Calculated properties

r²SCAN gives the lithium silver fluoride LiAg26F27 (Fm-3m) a total magnetic moment per atom of 0.00 μ_B/atom.

HSE06+D3 gives Al3AgAs2Te2 (P-4m2) a total magnetic moment per atom of 0.00 μ_B/atom.

r²SCAN gives Tb2PdAg (P4/mmm) (remark: 4f moments left out) a total magnetic moment per atom of 0.00 μ_B/atom.

r²SCAN+rVV10 gives the lanthanum magnesium palladium silicide LaMgPdSi2 (P4/nmm) a total magnetic moment per atom of 0.00 μ_B/atom.

r²SCAN predicts that the lutetium rhodium carbide LuRh3C (Pm-3m) has a total magnetic moment per atom of 0.00 μ_B/atom.

PBEsol predicts that the niobium aluminum carbide Nb3AlC2 (P63/mmc) has a total magnetic moment per atom of 0.00 μ_B/atom.

r²SCAN gives intermetallic Mg17Al11Sn (Cm) a total magnetic moment per atom of 0.00 μ_B/atom.

r²SCAN predicts that intermetallic HfTa3Ga2 (P4/mmm) has a total magnetic moment per atom of 0.00 μ_B/atom.

r²SCAN gives Li2V6O13 (C2/m) a total magnetic moment per atom of 0.29 μ_B/atom.

HSE06 predicts that SrTiO3 (R3m) has a total magnetic moment per atom of 0.00 μ_B/atom.

r²SCAN gives Hf3BN2 (Immm) a total magnetic moment per atom of 0.00 μ_B/atom.

r²SCAN+U gives the rubidium sodium chromium oxide RbNa2CrO4 (I-42m) a total magnetic moment per atom of 0.00 μ_B/atom.

HSE06 gives orthorhombic FeLaO3 (Pnma) a total magnetic moment per atom of 0.00 μ_B/atom. Measurements on it find a saturation moment per atom of 0.0088 μB (orthorhombic perovskite, single crystal, in a saturating field, weak ferromagnetic moment of canted antiferromagnet).

r²SCAN gives the cesium thallium oxide CsTlO (C2/m) a total magnetic moment per atom of 0.00 μ_B/atom.

r²SCAN gives calcium ferrite-type Al2MgO4 a total magnetic moment per atom of 0.00 μ_B/atom.

r²SCAN gives the calcium zinc silicide Ca3Zn4Si4 (Immm) a total magnetic moment per atom of 0.00 μ_B/atom.